CaEuH2Br2 (space group No. 99) by DFT-r2SCAN => energy separation to the next valence band of the same spin 0.00 eV